{"formula": "monoclinic HfO₂", "sg": "P2₁/c, #14", "case": "Cu interstitial complexed with Ca substituting for Hf, charge +2, spin 1/2, about C1 symmetry, nucleus: O with 3 Hf at 2.12 to 2.16 Å and 1 O at 2.30 Å, 2.3 Å from the atom with the most spin", "xc": "PBEsol on HSE06 geometries", "isotropic hyperfine interaction with the oxygen-17 nucleus [MHz]": -36.3, "¹⁷O anisotropic hfi parameter (A∥ − a)/2 [MHz]": -58.8, "¹⁷O nuclear quadrupole coupling e²Qq/h [MHz]": -5.85, "integrated spin magnetization in the atom's Voronoi volume [electrons]": 0.380}
{"formula": "α-Al₂O₃", "sg": "R3̄c, #167", "case": "Cl substituting for O complexed with Ca substituting for Al, charge +2, spin 1, about C1 symmetry, nucleus: O with 3 Al at 1.88 to 1.95 Å, 1 O at 2.13 Å and 1 Ca at 2.18 Å, 5.85 Å from the atom with the most spin", "xc": "DD-PBE0 on HSE06 geometries", "isotropic hyperfine interaction with the oxygen-17 nucleus [MHz]": -36.6, "¹⁷O anisotropic hfi parameter (A∥ − a)/2 [MHz]": -38.0, "¹⁷O nuclear quadrupole coupling e²Qq/h [MHz]": -7.43, "integrated spin magnetization in the atom's Voronoi volume [electrons]": 0.455}
{"formula": "monoclinic ZrO₂", "case": "Co substituting for Zr, charge -2, spin 3/2, about C1 symmetry, nucleus: O with 3 Zr at 2.10 to 2.22 Å and 1 Co at 2.25 Å, 2.25 Å from the atom with the most spin", "xc": "HSE", "isotropic hyperfine interaction with the oxygen-17 nucleus [MHz]": -8.76, "¹⁷O anisotropic hfi parameter (A∥ − a)/2 [MHz]": -2.30, "¹⁷O nuclear quadrupole coupling e²Qq/h [MHz]": -0.38, "asymmetry of the EFG tensor": 0.88, "integrated spin magnetization in the atom's Voronoi volume [electrons]": 0.029, "atomic s spin population ρ_s (PAW sphere) [electrons]": 0.003}